First-principles data

Within PBE, VGaC2 (P3m1, trigonal) (-1.5% uniaxial deformation along [0001]) is found to have an average transverse strain of 0.349 %.

Ga2AlN3 (P3m1) (+3% uniaxial strain along [11-20]) was studied in LDA, where its average transverse strain equals -0.787 %.